Simulation summary

With ωB97X-D3(BJ), we obtain for the protolytic elimination of HCl from Nb(CH3)3Cl2 + HI to form Nb(CH3)3ClI in the gas phase a r(Nb–I) for the bond formed in the first product of 2.67 Å, a Mayer bond order (MBO) of the newly formed Nb–I bond in the first product of 1.24, a q_Hirshfeld(Nb) in product 1 of 0.76 e, a H-Cl bond length in the second product (bond formed by the reaction) of 1.28 Å and a second-product Mayer bond order for the newly created H–Cl bond of 0.99.